Simulation summary

| Formula | Space group | System | Functional | Remark | Result | observed |
|---|---|---|---|---|---|---|
| Zr2TiVC4 | No. 160 | Cr substitutional on vanadium (Cr_{V}), substituted fraction x = 1/4 | DFT-r2SCAN | - | substitutional energy 1.20 eV | - |
| RhPd3 | I4/mmm | Pt substituting for Pd (site 1 of 2), 1 in 24 | vdW-DF2 | - | average DOS within approximately ±0.4 eV of the Fermi level 1.698 states/eV per atom; cell spin magnetic moment 0.008 μ_B; largest local magnetic moment (spin contribution) 0.001 μ_B | - |
| NiAs-type barium oxide | - | Ca substitutional on Ba (CaBa), substituted fraction x = 1/18 | DFT-PBEsol | - | computed widest DOS gap near the Fermi level E_F 2.458 eV; computed energy gap between occupied and unoccupied states 2.458 eV | undoped BaO (Fm-3m): band gap 4.2 eV (single crystal) |
| Zr2MoSi2 | P4/mbm | neutral Si vacancy, 30-atom cell | DFT-HSE06 | - | average DOS within approximately ±0.4 eV of the Fermi level 0.347 states/eV per atom | - |
| VCr2Co3Rh2 | C2/m | - | SevenNet-0 (machine-learned potential) | - | G_H 49.81 GPa; Hill-averaged Young's modulus 138.8 GPa; ω_max(Γ) of the simulation cell 271.7 cm^-1; E_mix (ref. VCr2Rh5 and VCr2Co5, both I4/mmm) 42.60 meV per atom; Poisson's ratio (Hill) 0.394; v_L (polycrystal) 5.554 km s⁻¹ | - |
| Sc6Sn2N(111) slab | No. 225 | 5.1 Å thick film | DFT-HSE06 | - | computed band gap 0.00 eV | - |
| Sc3Se | No. 62 | - | r2SCAN+SOC | - | average DOS within approximately ±0.4 eV of the Fermi level 0.930 states/eV per atom | - |
| TaMo7N8 | No. 8 | - | DFT-PBEsol | - | lattice constant a 9.880 angstrom; b-axis length 5.693 angstrom; c lattice constant 5.644 angstrom | - |
| VMo7 | No. 166 | neutral vanadium on the Mo site (site 2 of 3), supercell size: 32 atoms | DFT-r2SCAN | - | average DOS within approximately ±0.4 eV of the Fermi level 0.517 states/eV per atom | - |
| Co2Al2Si | No. 164 | In substitutional on Al (InAl), substituted fraction x = 1/12 | optB86b-vdW | - | average DOS within approximately ±0.4 eV of the Fermi level 0.592 states/eV per atom | - |
| V3Mo5N8 | No. 164 | S substitutional on N (S_{N}) (next to 3 Mo and 3 V), substituted fraction x = 1/16 | DFT-HSE06 | - | substitutional energy 0.95 eV | - |
| Sc2Rh3Ga | No. 164 | neutral Sc monovacancy (VSc) (site 1 of 3), 36-atom cell, chemical potentials of the pure elements | DFT-r2SCAN | - | energy of formation 3.73 eV | - |
| Mg2ZrTiN4 | No. 10 | neutral Ti monovacancy (VTi), 48-atom cell, chemical potentials of the pure elements | DFT-r2SCAN | - | energy of formation 11.10 eV | - |
| Ni2In3 | P-3m1 | W substituting for Ni, 1 in 12 | DFT-r2SCAN | - | lattice constant a 4.422 angstrom; c lattice constant 5.316 angstrom; ⟨d_NN⟩ (dopant site, 11-fold coordination) 2.794 angstrom; volume change per atom 2.311 % | - |
| KCuTe | No. 194 | - | DFT-HSE06 | - | computed lowest direct band-gap energy E_dir 1.598 eV | - |
| Na2TiO3 | - | (001)-oriented film, thickness ≈ 8 Å, K substituted for the outermost Na | optB86b-vdW | - | electron affinity χ 1.47 eV | - |
| MnRh2Ga | Fm-3m | (110) surface, 8.4 Å film | PET-OMat-S (machine-learned potential) | - | surface formation energy 1.78 J m-2 | - |
| SrPtGa3(100) slab | No. 107 | 13.1 Å thick film | DFT-PBEsol | doubtful | average DOS within approximately ±0.2 eV of the Fermi level 0.456 states/eV per atom | - |
| Mo2S2SeTe | C2/m | sheet, 1 layer | TASK | doubtful | ionisation energy 5.03 eV | - |
| Ti3Nb2C4 | No. 12 | - | N12 | doubtful: it includes the strain energy of another functional's geometry | E_form -0.76 eV per atom | - |
| Mn2Pt2Ni7 | C2/m | - | DFT (LDA) | - | net spin moment 1.04 μB per atom | - |
| In2TeSe | No. 166 | neutral Te monovacancy (VTe), supercell size: 28 atoms | DFT-r2SCAN | - | average DOS within approximately ±0.4 eV of the Fermi level 0.327 states/eV per atom | - |
| Ti3Ag2Al | No. 123 | - | r2SCAN+rVV10 | doubtful: the cells may be in different spin or electronic states, so their differences needn't come from the stated change | average DOS within approximately ±0.4 eV of the Fermi level 0.764 states/eV per atom | - |
| TiMn2O6 | P-31m | (10-10) surface, 16.5 Å film | DFT-HSE06 | not the ground state | net spin moment 0.67 μB per atom | - |